trigonal sodium erbium chloride Na₃ErCl₆ in P3̄1c (element: Na, temperature: 600, vacancies: 2) was studied in PET-OMat corrected by r2SCAN+rVV10, by classical dynamics, where its log₁₀ of the sodium self-diffusion coefficient (or its upper limit) from molecular dynamics with a DFT-corrected interatomic potential at 600 K with 2% of Na sites vacant equals -6.35 cm²/s, its logarithm of the sodium ion conductivity (or its upper limit) at 600 K with 2% vacancies on the sodium sublattice equals -1.60 log₁₀ of S/cm and its activation energy for Na diffusion with 2% Na vacancies from MD with a DFT-corrected potential equals 0.53 eV.